Simulation summary

crystal; system; theory; remark; result
clean Rh(111); reaction InMe3 → InMe2* + Me* (dissociative adsorption), surface cell area 0.99 nm²; RPBE//r2SCAN+rVV10; "not checked against measurements; its electronic state is in doubt; r2SCAN+rVV10's magnetism here may be an artefact"; reaction energy (from the separated reactants to the product) -0.85 eV
cleavage of boron from surface-bound BBB, with B2 and B both staying adsorbed, on Al₃Ti(110) terminated by aluminum; -; RPBE//rev-vdW-DF2; "not checked against measurements; the surface itself rearranges"; reaction energy (each species adsorbed separately) 0.77 eV
reaction Ni(iPr-amd)* + H* → Ni* + HiPr-amd* on Ni/Si-terminated NiSi(111); HiPr-amd: N,N'-diisopropylacetamidine, iPr-amd: N,N'-diisopropylacetamidinate; optB88-vdW//rev-vdW-DF2; this method puts whole depositions too far uphill; reaction energy (each species adsorbed separately) 0.39 eV
reaction Ni(dmap)* + H* → Ni* + Hdmap* on Si-terminated NiSi2(111); Hdmap: 1-dimethylamino-2-propanol, dmap: 1-dimethylamino-2-propoxide; optB88-vdW//rev-vdW-DF2; this method puts whole depositions too far uphill; reaction energy (each species adsorbed separately) 1.36 eV
bare Si(100) slab with p(2×2) buckled dimer rows; "etch step (*Si)2(*SiF)SiF → (*Si)2SiF2 + *Si (F moving from its neighbour; once the site has reacted with 1 F2), surface unit cell of 1.18 nm²"; r2SCAN+rVV10; not checked against measurements; reaction energy 1.54 eV
reaction MoCpCl* → MoCl* + (Cp)* on Mo(110); -; optB88-vdW//rev-vdW-DF2; this method puts whole depositions too far uphill; reaction energy (each species adsorbed separately) 0.27 eV
the reaction AlI3* → AlI2* + I* on Al/Co-terminated CoAl(110); -; rev-vdW-DF2; "this method puts whole depositions too far uphill; an adsorbate has partly split; a bond is so stretched that an adsorbate may be little more than its pieces"; reaction energy (each species adsorbed separately) -0.50 eV
clean W(110); "reaction C5H5* + H* → CpH (ligand's removal by adsorbed hydrogen; following CpH → C5H5* + H*), surface cell area 1.13 nm²"; RPBE//r2SCAN+rVV10; not checked against measurements; "reaction energy (to the separated products) 1.75 eV; reaction energy (to the adsorbed products, before desorption) 0.75 eV; desorption energy of the gaseous product 1.00 eV"